orthorhombic PbBr2 by r2SCAN with spin-orbit coupling => r2SCAN spin splitting at the valence band maximum 0.000 meV, r2SCAN Rashba coefficient αR at the valence band maximum 0.00 eV Å, conduction-band-edge spin splitting calculated with r²SCAN 0.000 meV, αR (CBM, r2SCAN) 0.00 eV Å, valley splitting Δv of the valence band edge at the r²SCAN level 0.000 meV
PbHgSiSe4 (space group I-4) by r2SCAN with spin-orbit coupling => r2SCAN spin splitting at the valence band maximum 8 meV, r2SCAN Rashba coefficient αR at the valence band maximum 0.28 eV Å, single-axis spin fraction at the valence band edge in r²SCAN 50 %, conduction-band-edge spin splitting calculated with r²SCAN 575 meV, αR (CBM, r2SCAN) 2.08 eV Å
Ba2YPaO6 (space group Fm-3m) by r2SCAN with spin-orbit coupling => r2SCAN spin splitting at the valence band maximum 0.000 meV, r2SCAN Rashba coefficient αR at the valence band maximum 0.00 eV Å, conduction-band-edge spin splitting calculated with r²SCAN 0.000 meV, αR (CBM, r2SCAN) 0.00 eV Å, valley splitting Δv of the valence band edge at the r²SCAN level 0.000 meV
Tl2HgI4 (space group I-42m) by r2SCAN with spin-orbit coupling => r2SCAN spin splitting at the valence band maximum 5 meV, r2SCAN Rashba coefficient αR at the valence band maximum 0.22 eV Å, single-axis spin fraction at the valence band edge in r²SCAN 50 %, r²SCAN-calculated overall uniaxial share of spin polarisation at the valence band edge 50 %, conduction-band-edge spin splitting calculated with r²SCAN 7 meV
InSeCl (space group Cm) by r2SCAN with spin-orbit coupling => r2SCAN spin splitting at the valence band maximum 37 meV, conduction-band-edge spin splitting calculated with r²SCAN 0.000 meV, αR (CBM, r2SCAN) 0.06 eV Å, fraction of the CBM spin texture along a single axis (r2SCAN) 96 %, overall uniaxial spin fraction at the conduction band minimum in r²SCAN 83 %
HgGeTe5 (space group I-4) by r2SCAN with spin-orbit coupling => r2SCAN spin splitting at the valence band maximum 94 meV, r2SCAN Rashba coefficient αR at the valence band maximum 0.51 eV Å, single-axis spin fraction at the valence band edge in r²SCAN 67 %, r²SCAN-calculated overall uniaxial share of spin polarisation at the valence band edge 65 %, conduction-band-edge spin splitting calculated with r²SCAN 76 meV
Pb2AlTaO6 (space group Fm-3m) by r2SCAN with spin-orbit coupling => r2SCAN spin splitting at the valence band maximum 0.000 meV, r2SCAN Rashba coefficient αR at the valence band maximum 0.00 eV Å, conduction-band-edge spin splitting calculated with r²SCAN 0.000 meV, αR (CBM, r2SCAN) 0.00 eV Å, valley splitting Δv of the valence band edge at the r²SCAN level 0.000 meV
Cs2Mg(TeO3)2 (space group R-3m) by r2SCAN with spin-orbit coupling => r2SCAN spin splitting at the valence band maximum 0.000 meV, r2SCAN Rashba coefficient αR at the valence band maximum 0.00 eV Å, conduction-band-edge spin splitting calculated with r²SCAN 0.000 meV, αR (CBM, r2SCAN) 0.00 eV Å, valley splitting Δv of the valence band edge at the r²SCAN level 0.000 meV
AcMgGeH (space group P-6m2) by r2SCAN with spin-orbit coupling => r2SCAN spin splitting at the valence band maximum 0.000 meV, r2SCAN Rashba coefficient αR at the valence band maximum 0.00 eV Å, conduction-band-edge spin splitting calculated with r²SCAN 0.000 meV, αR (CBM, r2SCAN) 0.00 eV Å, valley splitting Δv of the valence band edge at the r²SCAN level 0.000 meV
RhSbTe (space group P213) by r2SCAN with spin-orbit coupling => r2SCAN spin splitting at the valence band maximum 6 meV, conduction-band-edge spin splitting calculated with r²SCAN 27 meV, valley splitting Δv of the valence band edge at the r²SCAN level 6 meV
PbNi(CN)4 (space group P2/c) by r2SCAN with spin-orbit coupling => r2SCAN spin splitting at the valence band maximum 0.000 meV, r2SCAN Rashba coefficient αR at the valence band maximum 0.00 eV Å, conduction-band-edge spin splitting calculated with r²SCAN 0.000 meV, αR (CBM, r2SCAN) 0.00 eV Å, valley splitting Δv of the valence band edge at the r²SCAN level 0.000 meV
Bi2OS2 (space group P4/nmm) by r2SCAN with spin-orbit coupling => r2SCAN spin splitting at the valence band maximum 0.000 meV, r2SCAN Rashba coefficient αR at the valence band maximum 0.00 eV Å, conduction-band-edge spin splitting calculated with r²SCAN 0.000 meV, αR (CBM, r2SCAN) 0.00 eV Å, valley splitting Δv of the valence band edge at the r²SCAN level 0.000 meV
KScTe2 (space group R-3m) by r2SCAN with spin-orbit coupling => r2SCAN spin splitting at the valence band maximum 0.000 meV, r2SCAN Rashba coefficient αR at the valence band maximum 0.00 eV Å, conduction-band-edge spin splitting calculated with r²SCAN 0.000 meV, αR (CBM, r2SCAN) 0.00 eV Å, valley splitting Δv of the valence band edge at the r²SCAN level 0.000 meV
BaAu2O2 (space group I4_1/amd) by r2SCAN with spin-orbit coupling => r2SCAN spin splitting at the valence band maximum 0.000 meV, r2SCAN Rashba coefficient αR at the valence band maximum 0.00 eV Å, conduction-band-edge spin splitting calculated with r²SCAN 0.000 meV, αR (CBM, r2SCAN) 0.00 eV Å, valley splitting Δv of the valence band edge at the r²SCAN level 0.000 meV
CsGeI3 (space group Pmn2_1) by r2SCAN with spin-orbit coupling => r2SCAN spin splitting at the valence band maximum 0.000 meV, r2SCAN Rashba coefficient αR at the valence band maximum 0.04 eV Å, conduction-band-edge spin splitting calculated with r²SCAN 71 meV, αR (CBM, r2SCAN) 1.96 eV Å, fraction of the CBM spin texture along a single axis (r2SCAN) 97 %
Ba2PtCl2 (space group P-3m1) by r2SCAN with spin-orbit coupling => r2SCAN spin splitting at the valence band maximum 0.000 meV, r2SCAN Rashba coefficient αR at the valence band maximum 0.00 eV Å, conduction-band-edge spin splitting calculated with r²SCAN 0.000 meV, αR (CBM, r2SCAN) 0.00 eV Å, valley splitting Δv of the valence band edge at the r²SCAN level 0.000 meV